According to DFT-PBEsol, CaGeO9Sn3 (No. 5) has an enthalpy of mixing ΔH_mix from the C2 end members CaGe4O9 and CaSn4O9 of 55.50 meV atom⁻¹. At the DFT-r2SCAN level, CaGe3O9Sn (No. 5) shows an enthalpy of mixing ΔH_mix from the C2 end members CaGe4O9 and CaSn4O9 of -39.13 meV atom⁻¹.